First-principles data

- NbNi2Cu in Pmmn: r2SCAN elastic constant (C44) 72.9 GPa, elastic constant (C55) 33.3 GPa, elastic constant (C66) 60.4 GPa
- Ni2PtSi in Fmmm: r2SCAN elastic constant (C44) 89.4 GPa, elastic constant (C55) 119 GPa, elastic constant (C66) 82.8 GPa
- C5H9N3S in P-1, triclinic: r2SCAN+rVV10 elastic constant (C11) 28.3 GPa, elastic constant (C12) 14.6 GPa, elastic constant (C13) 9.6 GPa, elastic constant (C22) 36.8 GPa, elastic constant (C23) 7.0 GPa, elastic constant (C33) 14.8 GPa
- LaAl2Ge2 in P-3m1, trigonal: r2SCAN elastic constant (C11) 116 GPa, elastic constant (C12) 39.9 GPa, elastic constant (C13) 55.5 GPa, elastic constant (C33) 129 GPa, elastic constant (C44) 50.7 GPa, elastic constant (C14) 17.2 GPa